Computed values

CsGa2H3O10P2 in P2_1/c, monoclinic; r2SCAN meta-GGA; mean Bader atomic volume of cesium 36.9 Å^3; mean Bader atomic volume of gallium 6.9 Å^3; mean Bader atomic volume of hydrogen 1.7 Å^3; mean Bader atomic volume of phosphorus 2.8 Å^3; mean Bader atomic volume of oxygen 15.2 Å^3
CrCuO6Pt in C2/c, monoclinic; r²SCAN+U; mean Bader atomic volume of copper 8.9 Å^3; mean Bader atomic volume of platinum 11.6 Å^3; mean Bader atomic volume of chromium 6.5 Å^3; mean Bader atomic volume of oxygen 10.8 Å^3
La6SeSn2Te3 in C2/m, monoclinic; r²SCAN+rVV10; mean Bader atomic volume of lanthanum 24.8 Å^3; mean Bader atomic volume of tin 43.9 Å^3; mean Bader atomic volume of tellurium 43.5 Å^3; mean Bader atomic volume of selenium 35.9 Å^3
IrP4 in P2_1/c, monoclinic; r2SCAN meta-GGA; mean Bader atomic volume of iridium 17.5 Å^3; mean Bader atomic volume of phosphorus 15.2 Å^3
Ca8PdAg2 in Cm; r2SCAN meta-GGA; mean Bader atomic volume of calcium 22.8 Å^3; mean Bader atomic volume of palladium 59.3 Å^3; mean Bader atomic volume of silver 62.4 Å^3
Sc2Zr8O19 in P-4m2; r2SCAN meta-GGA; mean Bader atomic volume of scandium 9.1 Å^3; mean Bader atomic volume of zirconium 9.8 Å^3; mean Bader atomic volume of oxygen 12.3 Å^3
CuO6PdPt2 in Cmmm, orthorhombic; r²SCAN+U; mean Bader atomic volume of copper 9.8 Å^3; mean Bader atomic volume of palladium 15.1 Å^3; mean Bader atomic volume of platinum 13.0 Å^3; mean Bader atomic volume of oxygen 10.0 Å^3
Mn3Pd12Sb in P4/mmm, tetragonal; r2SCAN meta-GGA; mean Bader atomic volume of manganese 10.9 Å^3; mean Bader atomic volume of palladium 16.1 Å^3; mean Bader atomic volume of antimony 16.6 Å^3